Relaxed structures from a DFT study of the reaction Si-O + NH3 → Si-NH2 + H-O of one molecule with one Si-O bond in borosilicate glass with four B to 15 Si (modelled as Si30B8O72)

They can include metastable forms, forms that only their symmetry keeps from distorting, and reference structures, such as a clean host or a free molecule. Many lattices were held, and may come from another functional. Learned potentials proposed many of the starting structures, and made any amorphous part.

A cell of the film after the reaction (8 B, 3 H, 1 N, 72 O and 30 Si atoms), relaxed in r2SCAN+rVV10:
114
Lattice="11.9836 0.0909 0.2505 0.0905 11.5842 0.0179 0.25 0.0179 11.8101" pbc="T T T"
Si 0.976 10.057 0.213
Si 0.708 1.462 0.257
O 11.109 1.853 0.38
Si 3.085 7.963 0.409
O 8.934 2.684 0.54
O 6.67 7.976 0.669
O 11.505 9.469 0.75
O 1.048 11.551 0.842
O 2.149 9.194 0.866
Si 8.229 8.026 1.05
O 9.447 11.034 1.024
B 10.147 2.448 1.129
O 1.428 2.602 1.133
B 10.139 6.184 1.21
O 8.834 6.582 1.451
O 3.395 7.078 1.722
O 10.968 5.926 2.239
O 10.418 2.841 2.397
O 8.442 8.968 2.355
Si 8.84 10.538 2.452
O 3.588 2.941 2.571
Si 1.97 2.978 2.598
O 7.5 11.378 2.663
O 1.527 4.486 3.035
O 5.918 3.908 3.184
O 5.508 1.308 3.326
Si 3.555 7.326 3.312
Si 4.859 2.742 3.534
O 1.407 1.901 3.648
B 10.771 5.921 3.601
O 8.178 3.401 3.657
O 3.378 8.867 3.74
O 9.873 10.734 3.654
Si 6.387 0.085 3.839
Si 9.789 3.337 3.799
B 7.116 4.242 3.762
O 5.032 6.844 3.778
O 2.385 6.481 4.034
O 0.376 11.137 4.006
B 2.094 5.154 4.095
O 5.477 10.424 4.135
O 10.381 4.777 4.233
O 3.017 11.408 4.208
O 11.009 7.047 4.316
Si 1.491 0.519 4.449
O 7.183 5.406 4.472
Si 3.94 10.125 4.563
O 10.243 2.231 4.86
Si 10.935 10.767 4.861
Si 5.893 6.25 5.011
O 4.454 2.858 5.104
O 7.296 0.367 5.17
O 2.426 4.467 5.228
O 11.113 9.332 5.552
Si 10.741 7.778 5.732
Si 3.836 4.108 5.932
O 4.9 5.33 5.901
O 6.511 7.416 5.925
O 10.322 0.19 6.012
O 1.3 0.841 6.013
B 10.061 1.531 6.007
O 9.166 7.688 6.116
O 3.889 9.848 6.168
O 7.457 9.705 6.597
Si 7.134 11.281 6.65
Si 7.732 8.119 6.705
O 5.496 0.064 6.936
O 11.704 7.141 6.871
O 9.633 2.163 7.141
O 3.55 3.669 7.433
Si 4.328 10.763 7.445
Si 1.499 0.608 7.58
O 7.95 0.298 7.814
O 3.003 0.092 7.906
O 0.498 11.124 8.126
Si 8.513 1.747 8.229
O 7.293 2.828 8.156
O 1.324 2.046 8.29
O 7.683 7.716 8.272
Si 11.887 7.183 8.481
O 2.919 8.134 8.531
H 3.724 8.708 8.7
O 6.745 5.308 8.794
H 5.733 9.392 8.807
N 4.825 9.847 8.804
O 1.187 6.333 8.855
Si 3.678 4.082 8.983
O 11.867 8.723 8.953
O 10.617 6.394 9.075
O 3.707 5.667 9.191
Si 6.6 3.768 9.284
Si 7.276 6.688 9.439
Si 2.624 6.849 9.422
O 5.053 3.425 9.52
B 1.735 2.342 9.555
Si 12.152 10.181 9.556
H 4.627 10.232 9.723
O 9.069 1.731 9.756
O 2.446 3.468 9.822
O 9.9 4.14 10.229
O 6.113 7.416 10.295
Si 9.977 5.747 10.382
O 1.383 10.09 10.397
O 10.799 10.609 10.384
O 8.475 6.356 10.467
O 1.482 1.457 10.551
O 7.376 3.514 10.685
Si 8.907 2.983 10.785
O 2.627 7.141 11.035
B 5.956 7.993 11.518
O 10.822 6.052 11.733
O 9.356 8.74 11.662
O 4.759 8.609 11.754
Si 10.386 9.988 11.818

A cell of the film with the gas or its products, at a minimum along the reaction's path (8 B, 3 H, 1 N, 72 O and 30 Si atoms), relaxed in r2SCAN+rVV10:
114
Lattice="11.5515 0.1572 -0.0974 0.1577 11.8172 0.1142 -0.0971 0.1138 11.9483" pbc="T T T"
O 3.426 4.396 0.255
B 3.569 5.752 0.27
Si 1.107 6.886 0.337
Si 0.157 3.962 0.386
B 1.7 10.482 0.465
Si 8.747 11.26 0.463
O 7.403 10.382 0.566
O 0.36 10.722 0.573
O 7.079 4.594 0.671
O 8.329 0.942 0.93
O 2.609 6.547 0.853
O 4.948 9.642 0.973
O 0.235 7.6 1.504
O 2.369 9.854 1.476
O 9.816 10.537 1.453
B 11.147 10.778 1.605
O 0.277 3.944 2.002
Si 3.854 10.124 2.041
Si 6.857 4.287 2.238
O 4.009 11.731 2.271
Si 7.781 1.329 2.406
O 6.319 0.676 2.612
O 7.619 2.911 2.611
O 5.272 4.259 2.592
O 9.823 6.752 2.903
Si 11.332 7.338 2.917
O 0.154 10.782 2.934
O 7.56 5.449 3.089
Si 4.835 0.636 3.226
O 2.645 4.137 3.188
Si 1.067 4.438 3.335
O 8.862 0.7 3.429
O 0.814 6.038 3.528
O 4.083 9.382 3.466
O 4.235 2.074 3.58
Si 4.138 3.681 3.602
Si 8.906 5.832 3.867
O 11.323 8.597 3.918
Si 11.33 10.184 4.221
O 9.761 4.522 4.288
O 0.464 3.716 4.668
O 5.037 11.523 4.661
B 9.11 11.817 4.706
O 9.918 10.711 4.819
Si 4.506 10.01 4.912
O 4.416 4.192 5.096
B 10.794 4.175 5.127
O 8.476 6.617 5.211
O 0.907 10.326 5.408
O 5.702 9.161 5.58
O 8.217 0.425 5.655
O 3.207 10.063 5.871
B 2.063 10.821 5.903
O 1.896 0.262 6.33
O 6.319 5.462 6.303
O 10.614 4.135 6.476
Si 5.187 4.348 6.498
Si 7.663 6.301 6.579
O 5.876 2.959 6.951
Si 6.455 9.078 7.014
O 4.374 0.788 7.139
O 7.267 7.713 7.209
O 7.572 10.213 7.225
Si 8.165 11.71 7.283
Si 2.798 1.001 7.447
O 2.494 2.589 7.469
O 4.085 4.736 7.619
O 8.615 5.493 7.595
O 1.477 4.981 7.684
Si 5.578 1.636 7.819
Si 10.146 5.013 7.755
O 6.92 0.797 7.922
O 11.072 6.37 7.892
Si 2.711 4.05 8.13
B 0.883 6.137 8.088
O 5.281 9.143 8.122
O 9.518 11.824 8.122
O 1.636 7.171 8.56
H 10.752 9.507 8.564
O 2.464 0.352 8.891
O 1.458 9.761 9.043
O 10.3 4.173 9.112
O 5.094 1.974 9.32
H 9.285 9.419 9.302
N 10.237 9.775 9.402
O 5.601 6.946 9.569
Si 1.929 8.329 9.633
Si 5.059 8.482 9.573
O 2.719 3.974 9.737
Si 10.067 11.952 9.663
O 9.649 1.754 9.844
Si 1.587 11.217 9.782
O 0.139 11.863 9.834
O 3.495 8.462 9.94
Si 9.561 3.274 10.25
H 10.658 9.287 10.195
O 8.013 3.724 10.348
O 5.658 4.745 10.372
B 5.267 6.034 10.52
O 5.935 9.341 10.609
Si 4.976 1.556 10.878
O 9.123 11.411 10.893
O 1.103 8.003 11.007
Si 2.695 3.379 11.236
Si 6.71 3.89 11.251
O 2.232 10.944 11.255
O 5.375 11.818 11.273
O 3.504 1.997 11.377
O 4.522 6.475 11.599
O 6.068 2.458 11.665
O 1.182 3.097 11.696
O 10.206 3.669 11.702
O 0.297 5.613 11.821
Si 5.857 10.377 11.832

A cell of the film with the gas or its products, at a minimum along the reaction's path (8 B, 3 H, 1 N, 72 O and 30 Si atoms), relaxed in r2SCAN+rVV10:
114
Lattice="11.5515 0.1572 -0.0974 0.1577 11.8172 0.1142 -0.0971 0.1138 11.9483" pbc="T T T"
O 3.51 4.521 0.177
B 3.566 5.885 0.208
Si 1.116 6.953 0.296
Si 0.268 3.991 0.357
O 7.575 10.309 0.379
B 1.752 10.628 0.366
Si 8.901 11.217 0.398
O 0.429 10.886 0.558
O 7.067 4.815 0.663
O 8.4 0.889 0.848
O 2.611 6.617 0.861
O 5.088 9.801 0.939
O 2.466 9.929 1.296
O 9.924 10.522 1.448
O 0.259 7.654 1.482
B 11.252 10.806 1.59
Si 3.909 10.212 1.945
O 0.347 3.942 1.973
Si 6.906 4.334 2.198
O 4.003 11.812 2.245
Si 7.824 1.354 2.293
O 7.721 2.953 2.406
O 6.326 0.772 2.467
O 5.331 4.229 2.561
O 9.858 6.754 2.858
Si 11.365 7.356 2.881
O 0.278 10.752 2.913
O 7.597 5.438 3.132
Si 4.881 0.68 3.173
O 2.708 4.158 3.161
Si 1.128 4.458 3.302
O 8.829 0.748 3.399
O 4.102 9.424 3.351
O 0.852 6.054 3.482
O 4.29 2.093 3.63
Si 4.194 3.701 3.591
Si 8.964 5.851 3.859
O 11.355 8.591 3.914
Si 11.383 10.18 4.195
O 9.825 4.543 4.276
O 0.531 3.737 4.639
O 5.172 11.509 4.561
O 9.955 10.74 4.709
B 9.195 11.88 4.673
Si 4.557 10.021 4.799
B 10.868 4.204 5.103
O 4.487 4.262 5.063
O 8.565 6.663 5.195
O 0.931 10.353 5.405
O 5.718 9.116 5.457
O 8.478 0.539 5.708
O 3.255 10.121 5.749
B 2.113 10.88 5.797
O 1.977 0.353 6.15
O 6.453 5.431 6.271
O 10.699 4.178 6.455
Si 5.291 4.35 6.453
Si 7.742 6.344 6.557
O 5.962 2.93 6.848
Si 6.493 9.116 6.885
O 7.643 10.235 6.966
O 4.411 0.807 7.098
O 7.253 7.736 7.165
Si 8.263 11.686 7.25
Si 2.827 1.069 7.325
O 2.559 2.665 7.363
O 4.219 4.736 7.6
O 1.62 5.101 7.626
O 8.719 5.585 7.592
Si 5.648 1.627 7.745
Si 10.256 5.106 7.707
O 11.181 6.45 7.797
O 6.975 0.754 7.857
B 0.99 6.248 8.015
O 5.334 9.327 7.988
Si 2.803 4.106 8.067
O 9.529 11.676 8.251
O 1.7 7.306 8.491
O 2.388 0.409 8.731
O 10.434 4.269 9.074
O 1.211 9.887 9.065
O 5.2 2.024 9.244
O 5.477 7.135 9.424
Si 4.999 8.693 9.429
Si 9.877 0.467 9.55
Si 1.859 8.488 9.571
O -0.066 0.327 9.659
O 2.781 3.99 9.672
Si 1.492 11.364 9.697
O 9.381 1.982 9.774
O 3.433 8.789 9.758
Si 9.587 3.51 10.223
O 5.689 4.975 10.316
H 8.741 7.028 10.251
O 8.129 4.173 10.353
B 5.208 6.243 10.409
O 5.89 9.505 10.489
Si 5.154 1.702 10.825
O 9.407 11.398 10.858
O 1.165 8.054 10.974
N 9.083 7.38 11.146
O 2.215 11.152 11.142
Si 2.808 3.461 11.193
Si 6.769 4.17 11.198
H 8.642 8.29 11.28
O 5.61 11.991 11.3
O 3.689 2.124 11.36
O 6.258 2.667 11.517
O 4.437 6.675 11.469
O 1.309 3.135 11.681
O 10.32 3.679 11.661
O 0.381 5.637 11.797
Si 5.973 10.481 11.752
H 8.692 6.772 11.866

A cell of the film after the reaction (8 B, 3 H, 1 N, 72 O and 30 Si atoms), relaxed in r2SCAN+rVV10:
114
Lattice="11.5515 0.1572 -0.0974 0.1577 11.8172 0.1142 -0.0971 0.1138 11.9483" pbc="T T T"
B 3.611 5.591 0.248
O 3.507 4.223 0.316
Si 1.145 6.82 0.309
O 0.268 10.744 0.331
Si 0.156 3.94 0.381
B 1.631 10.57 0.373
Si 8.29 11.264 0.46
O 7.086 4.43 0.668
O 2.63 6.384 0.803
O 4.636 9.424 0.909
O 8.119 0.946 0.977
O 7.035 10.358 0.968
O 9.64 10.539 0.99
B 10.941 10.796 1.288
O 0.331 7.574 1.493
O 2.224 10.116 1.517
O 0.339 3.949 1.995
Si 3.756 10.126 2.049
O 4.206 11.683 2.194
Si 6.91 4.28 2.263
Si 7.81 1.352 2.512
O 11.402 10.948 2.546
O 7.683 2.936 2.727
O 5.339 4.283 2.678
Si 11.435 7.387 2.926
O 6.416 0.694 2.951
O 7.659 5.513 2.966
O 9.894 6.888 2.964
Si 4.852 0.617 3.27
O 2.696 4.182 3.255
Si 1.107 4.447 3.349
O 9.037 0.709 3.352
O 4.187 2.056 3.476
O 3.98 9.389 3.488
Si 4.178 3.657 3.63
O 0.854 6.046 3.552
Si 8.956 5.893 3.83
O 11.547 8.691 3.87
Si 11.421 10.298 4.013
O 9.816 4.578 4.221
B 9.233 11.823 4.633
O 0.483 3.717 4.672
O 4.861 11.524 4.703
O 10.071 10.75 4.806
Si 4.45 9.978 4.946
O 1.115 10.718 4.932
B 10.794 4.169 5.095
O 4.5 4.025 5.159
O 8.461 6.598 5.19
O 8.24 0.404 5.514
O 5.706 9.219 5.629
B 2.156 10.943 5.764
O 3.154 9.998 5.924
O 2.082 0.334 6.282
O 6.225 5.615 6.293
O 10.54 4.062 6.431
Si 5.206 4.402 6.553
Si 7.646 6.333 6.563
O 4.619 0.94 7.016
Si 6.531 9.14 7.039
O 6.029 3.158 7.168
O 7.381 7.786 7.175
O 7.629 10.309 7.238
Si 8.298 11.777 7.178
Si 3.052 0.945 7.426
O 4.024 4.769 7.597
O 8.534 5.421 7.558
O 2.605 2.48 7.684
O 1.408 4.823 7.734
O 7.179 0.967 7.848
Si 5.778 1.719 7.849
Si 10.033 4.85 7.756
O 9.772 11.959 7.827
O 10.989 6.159 8.039
Si 2.723 4.01 8.185
B 0.804 5.972 8.16
O 5.413 9.137 8.202
O 1.551 7.04 8.569
O 3.091 11.836 8.873
O 10.085 3.859 9.028
O 1.479 9.662 9.008
O 0.415 0.275 9.136
H 10.155 9.75 9.12
Si 10.521 12.034 9.269
O 5.24 1.818 9.361
O 5.663 6.84 9.547
Si 1.936 8.22 9.591
Si 5.114 8.378 9.593
Si 1.831 11.142 9.598
O 2.778 4.068 9.797
O 3.52 8.323 9.83
N 10.153 10.453 9.856
O 9.88 1.461 10.075
Si 9.551 3.027 10.316
O 5.793 4.626 10.326
H 8.674 10.9 10.335
O 7.966 3.233 10.472
B 5.337 5.897 10.477
O 5.914 9.173 10.743
H 10.64 10.107 10.677
O 7.984 11.456 10.818
Si 4.892 1.39 10.879
O 1.166 7.952 11.004
O 3.374 1.862 11.192
Si 2.699 3.315 11.224
O 2.219 10.951 11.17
Si 6.663 3.666 11.3
O 5.18 11.652 11.32
O 4.541 6.305 11.536
O 1.17 3.087 11.664
O 10.21 3.61 11.695
O 5.847 2.348 11.782
O 0.249 5.588 11.798
Si 5.668 10.229 11.93

A cell of the film with the gas or its products, at a minimum along the reaction's path (8 B, 3 H, 1 N, 72 O and 30 Si atoms), relaxed in r2SCAN+rVV10:
114
Lattice="11.3768 0.2237 0.1267 0.2234 11.6565 -0.1698 0.1243 -0.1699 11.7415" pbc="T T T"
O 10.617 2.773 0.088
Si 9.309 6.698 0.329
O 10.175 5.344 0.389
Si 6.495 5.666 0.364
O 5.578 2.395 0.536
Si 11.291 4.185 0.541
O 3.47 4.041 0.743
O 10.657 10.837 0.728
H 2.318 7.754 0.775
O 7.819 6.41 0.889
Si 6.394 1.098 1.086
N 2.041 6.894 1.248
O 9.976 7.816 1.29
Si 4.83 3.547 1.425
O 7.864 1.545 1.575
O 5.84 4.803 1.569
H 1.095 7.047 1.596
O 0.415 3.778 1.951
H 2.642 6.806 2.067
Si 10.91 11.053 2.307
O 5.573 0.483 2.353
O 2.905 0.737 2.424
O 1.044 11.334 2.38
B 2.36 11.342 2.691
O 4.472 2.832 2.832
Si 9.768 8.347 2.803
Si 8.657 1.734 2.973
O 9.546 3.082 2.96
O 8.226 8.807 3.048
O 10.723 9.62 3.032
O 9.628 0.444 3.126
Si 4.328 1.222 3.062
Si 11.025 3.551 3.428
O 2.994 10.374 3.441
O 10.147 7.16 3.825
O 0.366 2.113 4.094
O 6.783 6.882 4.136
O 7.598 1.935 4.2
O 6.817 4.224 4.345
Si 7.34 8.397 4.334
O 10.95 4.778 4.461
O 6.138 9.441 4.576
O 4.324 0.999 4.661
B 2.716 9.945 4.712
B 7.049 2.988 4.893
Si 10.153 6.067 5.008
Si 7.094 5.631 5.124
O 1.436 9.712 5.103
B 3.333 1.59 5.391
Si 0.605 1.454 5.55
O 8.679 5.594 5.472
O 2.149 0.924 5.563
O 8.304 8.354 5.649
O 3.71 9.72 5.61
O 3.464 2.876 5.838
Si 5.271 9.652 5.939
O 11.093 0.352 5.954
O 6.717 2.836 6.213
Si 0.406 10.306 6.181
O 10.937 6.648 6.292
O 10.563 9.499 6.372
O 6.217 5.847 6.474
O 0.334 2.557 6.692
O 5.753 10.993 6.713
Si 9.063 9.156 6.82
O 5.572 8.386 6.916
O 3.662 6.632 6.956
O 8.34 10.576 7.005
B 3.828 3.142 7.123
O 9.109 2.776 7.237
B 2.986 5.502 7.314
Si 5.249 6.848 7.31
O 1.646 5.472 7.452
Si 7.532 2.574 7.572
O 3.73 4.391 7.611
Si 11.486 6.115 7.719
O 1.035 10.447 7.66
Si 7.042 11.228 7.674
O 4.272 2.107 7.905
Si 10.547 3.201 7.856
O 7.17 1.108 8.11
O 10.627 4.794 8.129
O 9.012 8.299 8.194
O 7.099 3.618 8.736
O 11.309 7.27 8.843
O 2.304 0.683 8.859
O 5.422 6.624 8.905
Si 1.92 10.868 8.931
O 3.146 9.846 9.138
O 6.758 10.51 9.092
O 10.768 2.407 9.238
Si 3.618 1.533 9.268
Si 10.011 8.049 9.448
O 4.702 0.606 10.002
B 7.519 3.618 10.038
B 3.87 9.185 10.084
O 10.373 9.464 10.133
O 3.162 2.731 10.208
O 3.524 5.316 10.272
Si 4.535 6.57 10.27
O 3.587 7.88 10.321
O 1.022 10.857 10.281
Si 5.832 11.019 10.307
O 8.45 2.716 10.481
O 9.735 0.432 10.628
Si 9.909 2.036 10.561
O 9.33 7.092 10.559
O 4.886 9.79 10.776
O 6.986 4.53 10.874
Si 10.868 10.811 10.871
Si 2.878 4.065 11.054
O 1.282 4.182 11.216
O 5.529 6.551 11.545
O 6.81 11.472 11.506

A cell of the film with the gas or its products, at a minimum along the reaction's path (8 B, 3 H, 1 N, 72 O and 30 Si atoms), relaxed in r2SCAN+rVV10:
114
Lattice="11.3768 0.2237 0.1267 0.2234 11.6565 -0.1698 0.1243 -0.1699 11.7415" pbc="T T T"
Si 9.308 6.699 0.322
O 10.168 5.34 0.377
Si 6.49 5.675 0.361
O 5.573 2.397 0.538
Si 11.284 4.183 0.531
O 10.635 10.845 0.725
O 3.466 4.05 0.753
O 7.818 6.416 0.884
Si 6.386 1.098 1.086
H 1.398 7.506 1.085
N 2.115 6.799 1.247
O 9.984 7.814 1.279
Si 4.831 3.554 1.429
H 2.962 7.301 1.511
O 7.856 1.543 1.578
O 5.84 4.809 1.567
O 0.408 3.785 1.945
H 1.823 6.271 2.07
Si 10.902 11.059 2.302
O 5.562 0.485 2.353
O 2.895 0.756 2.427
O 1.033 11.355 2.363
B 2.348 11.36 2.684
O 4.477 2.839 2.837
Si 9.784 8.345 2.793
Si 8.649 1.733 2.975
O 9.545 3.076 2.956
O 8.243 8.809 3.042
O 10.74 9.62 3.021
O 9.616 0.439 3.132
Si 4.322 1.23 3.063
Si 11.021 3.55 3.423
O 2.976 10.386 3.431
O 10.158 7.16 3.818
O 0.368 2.115 4.089
O 6.792 6.891 4.131
O 7.592 1.943 4.202
O 6.819 4.234 4.344
Si 7.354 8.404 4.327
O 10.953 4.778 4.455
O 6.155 9.452 4.571
O 4.319 0.999 4.662
B 2.715 9.955 4.706
B 7.043 2.997 4.893
Si 10.159 6.07 5.004
Si 7.099 5.641 5.122
O 1.442 9.718 5.113
B 3.33 1.588 5.396
Si 0.601 1.456 5.546
O 8.684 5.6 5.467
O 2.145 0.924 5.564
O 8.317 8.357 5.642
O 3.722 9.729 5.589
O 3.463 2.872 5.846
O 11.088 0.354 5.948
Si 5.28 9.661 5.93
O 6.704 2.845 6.211
Si 0.406 10.314 6.184
O 10.946 6.649 6.286
O 10.568 9.503 6.378
O 6.225 5.86 6.473
O 0.328 2.56 6.688
O 5.754 11.002 6.709
Si 9.065 9.161 6.817
O 5.576 8.396 6.911
O 3.668 6.641 6.956
O 8.339 10.58 6.998
B 3.83 3.146 7.129
O 9.101 2.796 7.223
B 2.993 5.511 7.313
Si 5.254 6.859 7.311
O 1.652 5.48 7.454
Si 7.527 2.584 7.565
O 3.737 4.399 7.605
Si 11.492 6.12 7.716
O 1.029 10.466 7.665
Si 7.044 11.236 7.67
Si 10.539 3.209 7.849
O 4.273 2.116 7.917
O 7.176 1.116 8.103
O 10.632 4.799 8.126
O 9.008 8.303 8.191
O 7.096 3.625 8.733
O 11.308 7.277 8.837
O 2.298 0.696 8.864
O 5.425 6.635 8.906
Si 1.91 10.884 8.939
O 6.762 10.522 9.09
O 10.747 2.408 9.229
O 3.13 9.859 9.154
Si 3.616 1.538 9.278
Si 10.009 8.053 9.444
O 4.697 0.603 10.006
B 7.51 3.627 10.036
B 3.86 9.185 10.086
O 10.37 9.468 10.13
O 3.163 2.731 10.225
O 3.536 5.309 10.263
Si 4.53 6.577 10.269
O 3.576 7.88 10.311
O 1.004 10.879 10.284
Si 5.83 11.017 10.305
O 8.439 2.727 10.488
O 9.713 0.436 10.622
Si 9.894 2.039 10.555
O 9.328 7.094 10.552
O 4.889 9.781 10.767
O 6.974 4.542 10.867
Si 10.852 10.819 10.868
Si 2.881 4.073 11.06
O 1.282 4.189 11.218
O 6.803 11.47 11.508
O 5.521 6.562 11.55
O 10.738 2.6 11.82

A cell of the film with the gas or its products, at a minimum along the reaction's path (8 B, 3 H, 1 N, 72 O and 30 Si atoms), relaxed in r2SCAN+rVV10:
114
Lattice="11.3768 0.2237 0.1267 0.2234 11.6565 -0.1698 0.1243 -0.1699 11.7415" pbc="T T T"
O 10.075 2.599 0.406
O 10.511 5.235 0.393
O 5.536 2.665 0.544
Si 6.772 5.798 0.475
Si 9.607 6.581 0.455
Si 11.148 3.778 0.742
O 3.449 4.397 0.674
O 10.256 10.825 0.842
Si 6.266 1.329 1.127
O 8.177 6.239 1.139
Si 4.763 3.836 1.401
O 10.32 7.707 1.377
O 5.827 5.058 1.564
O 7.692 1.705 1.778
O 0.281 3.515 2.143
O 0.519 0.027 2.346
O 5.285 0.701 2.267
Si 10.708 11.123 2.366
O 2.64 0.992 2.512
O 4.297 3.089 2.769
B 1.771 0 2.892
Si 10.048 8.311 2.858
Si 4.099 1.489 3.028
O 8.488 8.729 3.042
O 10.893 9.676 3.085
Si 8.471 1.732 3.193
O 9.359 0.371 3.295
O 9.441 3.018 3.335
O 2.352 10.664 3.583
Si 10.959 3.443 3.69
O 10.412 7.175 3.939
O 6.859 6.991 4.14
Si 7.565 8.447 4.332
O 7.382 1.945 4.391
O 0.316 2.043 4.388
O 6.736 4.289 4.373
O 6.485 9.627 4.496
O 4.18 1.219 4.619
O 11.027 4.742 4.628
B 2.699 10.159 4.801
B 6.923 3.083 5.01
Si 7.118 5.706 5.097
Si 10.225 6.063 5.092
O 4.001 9.995 5.134
O 8.708 5.598 5.377
B 3.25 1.741 5.463
O 8.491 8.359 5.683
O 1.748 9.702 5.671
Si 5.457 9.833 5.739
Si 0.595 1.399 5.836
O 3.34 3.065 5.829
O 2.173 0.99 5.857
O 11.148 0.245 6.128
O 6.657 3.064 6.351
O 6.295 5.973 6.469
O 10.859 6.614 6.458
Si 0.514 10.289 6.513
O 5.888 11.118 6.63
O 5.63 8.539 6.7
O 10.71 9.434 6.658
O 0.252 2.425 7.026
Si 9.161 9.104 6.952
B 3.71 3.245 7.13
O 8.421 10.519 7.126
O 1.76 5.687 7.316
O 3.847 6.782 7.272
Si 5.452 7.062 7.322
B 3.108 5.65 7.413
O 9.039 3.076 7.491
Si 7.461 2.721 7.694
O 3.762 4.476 7.668
Si 0.231 5.939 7.687
Si 7.126 11.289 7.671
O 4.026 2.103 7.831
O 7.29 1.169 8.037
O 0.972 10.639 8.023
Si 10.511 3.273 8.134
O 9.036 8.212 8.312
O 10.876 4.822 8.373
O 6.863 3.646 8.893
O 5.95 7.071 8.864
O 11.42 7.335 8.923
O 6.746 10.656 9.111
O 2.235 0.832 9.349
Si 3.609 1.707 9.347
Si 1.833 11 9.331
O 2.971 9.88 9.532
O 10.572 2.518 9.569
Si 10.068 7.994 9.553
O 4.773 0.813 9.982
O 3.366 3.065 10.122
B 7.372 3.594 10.162
O 10.378 9.417 10.238
O 4.521 5.378 10.291
H 2.135 6.481 10.274
Si 5.178 6.836 10.273
B 3.955 9.29 10.265
Si 5.871 11.224 10.336
N 1.95 5.499 10.447
O 3.974 7.933 10.371
O 8.099 2.483 10.517
O 9.53 0.327 10.609
O 0.86 10.978 10.628
Si 9.584 1.929 10.729
H 1.079 2.56 10.653
H 0.991 5.319 10.696
O 9.511 6.984 10.694
Si 3.251 4.508 10.84
O 4.934 10.024 10.874
O 7.249 4.625 11.007
Si 10.687 10.789 11.012
O 1.196 3.113 11.439
O 6.186 6.93 11.545
O 6.595 0.07 11.706

A cell of the film after the reaction (8 B, 3 H, 1 N, 72 O and 30 Si atoms), relaxed in r2SCAN+rVV10:
114
Lattice="11.3768 0.2237 0.1267 0.2234 11.6565 -0.1698 0.1243 -0.1699 11.7415" pbc="T T T"
O 10.084 2.6 0.401
O 10.503 5.242 0.4
Si 6.764 5.801 0.483
Si 9.594 6.584 0.462
O 5.539 2.669 0.556
Si 11.149 3.786 0.735
O 3.438 4.374 0.675
O 10.334 10.84 0.841
Si 6.274 1.336 1.138
O 8.169 6.235 1.15
Si 4.759 3.838 1.408
O 10.294 7.716 1.386
O 5.813 5.067 1.569
O 7.707 1.709 1.775
O 0.294 3.512 2.131
O 5.308 0.714 2.292
O 0.801 11.628 2.258
Si 10.743 11.12 2.379
O 2.656 1.024 2.489
B 2.083 11.632 2.712
O 4.312 3.103 2.788
Si 10.014 8.316 2.868
Si 4.113 1.502 3.038
O 8.455 8.74 3.05
O 10.869 9.671 3.1
Si 8.492 1.742 3.185
O 9.399 0.395 3.28
O 9.44 3.045 3.316
O 2.607 10.645 3.5
Si 10.961 3.459 3.677
O 10.381 7.185 3.951
O 6.855 6.973 4.143
Si 7.53 8.444 4.338
O 7.411 1.936 4.394
O 0.296 2.055 4.384
O 6.75 4.275 4.376
O 6.417 9.597 4.5
O 4.166 1.218 4.628
O 11.035 4.761 4.608
B 2.71 10.131 4.761
B 6.937 3.069 5.012
Si 7.122 5.692 5.103
Si 10.223 6.066 5.097
O 3.931 9.925 5.316
O 8.711 5.593 5.393
B 3.219 1.731 5.459
O 1.618 9.722 5.47
O 8.46 8.37 5.687
O 2.139 0.971 5.832
Si 0.566 1.408 5.831
O 3.293 3.054 5.83
Si 5.441 9.811 5.786
O 11.091 0.273 6.141
O 6.655 3.044 6.351
O 6.297 5.954 6.474
O 10.866 6.607 6.463
Si 0.486 10.292 6.451
O 5.891 11.114 6.642
O 5.68 8.528 6.749
O 10.689 9.434 6.654
O 0.249 2.444 7.02
Si 9.143 9.102 6.956
B 3.703 3.244 7.117
O 8.418 10.522 7.149
O 1.767 5.701 7.335
O 3.861 6.786 7.285
Si 5.472 7.044 7.342
B 3.116 5.656 7.417
O 9.033 3.087 7.495
O 3.77 4.478 7.648
Si 7.458 2.721 7.7
Si 0.233 5.941 7.698
Si 7.122 11.291 7.687
O 4.042 2.108 7.819
O 1.047 10.606 7.934
O 7.29 1.171 8.054
Si 10.507 3.278 8.136
O 9.025 8.203 8.311
O 10.879 4.824 8.39
O 6.857 3.647 8.898
O 5.973 7.03 8.881
O 11.41 7.337 8.931
O 6.734 10.66 9.126
O 2.247 0.825 9.308
Si 3.612 1.713 9.332
Si 1.853 10.989 9.27
O 2.99 9.874 9.502
O 10.566 2.503 9.561
Si 10.055 7.991 9.556
O 4.774 0.833 9.992
O 3.345 3.073 10.099
B 7.367 3.599 10.166
O 10.357 9.416 10.242
O 4.513 5.375 10.309
H 2.148 6.498 10.293
Si 5.181 6.828 10.282
B 3.962 9.295 10.257
Si 5.862 11.236 10.35
O 3.991 7.938 10.36
O 8.098 2.492 10.525
N 1.949 5.518 10.46
O 0.859 10.973 10.549
O 9.519 0.325 10.625
H 1.08 2.574 10.638
Si 9.58 1.928 10.73
H 0.986 5.348 10.7
O 9.497 6.984 10.699
Si 3.237 4.504 10.844
O 4.916 10.042 10.89
O 7.238 4.63 11.012
Si 10.698 10.79 10.998
O 1.189 3.136 11.417
O 6.182 6.936 11.558
O 6.59 0.075 11.718
